Calculated properties

* initially bare W(110), after adsorbing 14.2 Cl per nm², removal of one surface atom as WCl5(g), 0.85 nm² cell: rev-vdW-DF2//r2SCAN+rVV10 (remark: not checked against measurements; a rebuilt layer, which a real surface needn't reach; an upper bound) removal energy (at the easiest site found, with any ligands taken from the surface) 1.06 eV
* amorphous InGaZnO4, O atom (bonded to 1 In and 2 Ga; 3.51 Å from the defect) at an O vacancy holding two H (charge +2; as one H on metal and a hydroxyl; the missing O was bonded to 2 In and 1 Zn; nearest metals In at 2.0 Å, In at 2.3 Å, Zn at 2.7 Å, Ga at 3.4 Å and Ga at 3.6 Å): LAK on r2SCAN geometries (remark: such values missed their lab check; a learned potential made the glass; the structure isn't a minimum in HSE06) quadrupole coupling C_Q of ¹⁷O -2.91 MHz
* amorphous SiO2 surface with Si-CH3 species at an areal density of 4.1 nm⁻², O atom (bonded to C and Hf; one of 3 alike) of intact adsorbed Hf(OMe)4, 0.69 nm⁻² coverage: HSE06 ΔSCF on r2SCAN+rVV10 geometries (remark: its lab check passed, but had no case like this; one small patch, and a learned potential made the glass) core-level O 1s binding energy (from the vacuum level of the adsorbate-free surface, calibrated to one measured line) 536.45 eV, core-level O 1s binding-energy shift (relative to the substrate's own line) -0.83 eV
* B2 AgZn, structure optimized with r2SCAN: r2SCAN + Boltzmann transport with a constant mean free path (remark: not checked against measurements) transverse orbital magnetoresistance Δρ/ρ (averaged over three axes, with field times mean free path at 100 T nm) 0.61 %, transverse orbital magnetoresistance Δρ/ρ (averaged over three axes, with field times mean free path at 1000 T nm) 16 %, longitudinal orbital magnetoresistance Δρ/ρ (averaged over three axes, with field times mean free path at 100 T nm) 0.16 %, longitudinal orbital magnetoresistance Δρ/ρ (averaged over three axes, with field times mean free path at 1000 T nm) 6.2 %
* amorphous Al2O3 with OH (rearranged, 1.8 HCl adsorbed per nm²), reaction HCl(g) → HCl(surface, split or whole), surface unit cell of 1.11 nm²: HSE06//r2SCAN+rVV10 (remark: not checked against measurements; a rebuilt layer, which a real surface needn't reach; one patch of a glass that a learned potential made) mean reaction energy (from zero up to this coverage) -1.18 eV, mean reaction energy (from 0.9 per nm² up to this coverage) -1.34 eV
* AlN(10-10), with one NH2 on each top Al and one H on each top N, F atom (in F5W; bonded to W) of the adsorbed product of the step N-H* + WF6 → N-WF5* + HF, coverage 1.08 per nm²: r2SCAN+rVV10 (remark: the product may have lower forms) bond length F-W 1.93 Å, height above the adsorbate-free surface's top heavy atom 2.9 Å
* gas-phase ion-pair formation e⁻ + SiMe(OEt)3 → SiMe(OEt)2⁺ + OEt⁻ + e⁻: ωB97M-V//ωB97X-D3(BJ) (remark: not checked against measurements) thermochemical threshold energy at 0 K 9.34 eV
* wurtzite-structure AlN with 33.3% of its cation sites occupied by Lu, (0001) thin film, in-plane biaxial strain +3%, one Al32Lu16N48 quasirandom supercell, homogeneous ferroelectric switching along the path through the planar h-BN-like configuration: HSE06 on r2SCAN+rVV10 geometries (remark: not checked against measurements) switching barrier 171.3 meV per formula unit
* gaseous Li(OH): PBE0-D3(BJ) Li-O distance (centre to ligand) 1.579 Å, intrinsic atomic orbital charge on the central Li 0.94 e, Bader charge on the central Li 0.91 e
* 4H-silicon carbide (P63mc), defect pair of a missing Si atom and O at the C position, 4H polytype, charge +1, spin 3/2, on the hexagonal site of C and the quasi-cubic site of Si, about Cs symmetry, nucleus: Si with 4 C at 1.84 to 1.89 Å, 1.84 Å from the atom with the most spin, mean of 3 alike: hybrid DFT (HSE06) (remark: a state with opposed spins is lower; not HSE06's ground state; the isotropic part lacks core polarization) principal ²⁹Si hyperfine value (smallest in size) 11.1 MHz, principal ²⁹Si hyperfine value (middle in size) 11.2 MHz, principal ²⁹Si hyperfine value (largest in size) 11.5 MHz
* TiN(001)/a-HfO2/TiN(001) MIM structure with 5.2 added oxygen atoms per nm², added O atom (bonded to 2 Ti at 1.87 to 1.90 Å and 1 Hf at 2.09 Å; 1.5 Å into the amorphous HfO2 from the electrode's outer plane) at interstitial O (1.5 Å into the amorphous HfO2 from the electrode's outer plane) in a stack: PBEsol ΔSCF on r2SCAN geometries (remark: atoms' shifts narrowly missed their lab check; one small model of the interface; the stack has a lower, rebuilt form; includes a wider rearrangement of the stack; atoms move off their sites; the oxide's binding energies are probably too high) core-level O 1s binding energy (from the Fermi level, calibrated to one measured line) 529.86 eV
* Ru(0001) surface covered by disordered RuO2 with 3.8 OH/nm² (Ru native-oxide model), reaction OH* + aniline → NHPh* + H2O, 1.57 nm² surface unit cell: r2SCAN+rVV10 (remark: not checked against measurements; one patch of a glass that a learned potential made) reaction energy (from the separated reactants to the adsorbed products) -1.03 eV, reaction energy (from the separated reactants to the separated products) -0.07 eV, desorption energy of the gaseous product 0.97 eV